Calculated properties

BaSrNiWO₆ (F-43m); r²SCAN+DMFT at 600 K, paramagnetic; maximum instantaneous local moment along a single axis (DMFT): 1.91 μ_B; largest long-lived local moment of the paramagnet along a single axis from dynamical mean-field theory: 1.87 μ_B; Eg (DMFT, paramagnetic): 3.3 eV
SrCu₃Mn₄O₁₂ (Im-3); PBEsol+DMFT at 600 K, paramagnetic; maximum instantaneous local moment along a single axis (DMFT): 3.14 μ_B; largest long-lived local moment of the paramagnet along a single axis from dynamical mean-field theory: 2.95 μ_B; Eg (DMFT, paramagnetic): 1.51 eV